Calculated properties

ordered In0.25Al0.75P (space group P-43m, #215), Cu_In, alloy with ordered site occupancies by HSE06 => nearest-neighbour Cu–P distance, charge state +1 2.35 Å, Cu dopant offset from the lattice site at q = +1 0.01 Å, nearest-neighbour Cu–P distance, charge state 0 2.31 Å, Cu dopant offset from the lattice site at q = 0 0.08 Å, nearest-neighbour Cu–P distance, charge state -1 2.33 Å, Cu dopant offset from the lattice site at q = -1 0.01 Å